Compound & Symmetry & Functional & Remark & net magnetic moment μ [Bohr magnetons per atom] \\
\hline
Li$_2$Co$_3$ & P4/nmm & GGA-PBEsol & the magnetic order is undecided & 0.00 \\